Calculated properties

Formula, Space group, Functional, Density [g/cm³], Energy above competing phases [meV/atom], Cohesive energy [eV/atom]
Cd15ZnSe16S16, R3, r2SCAN meta-GGA, 5.35, 90, 2.64
Na3AsO3S, R3c, r2SCAN+rVV10, 3.01, -2, 3.92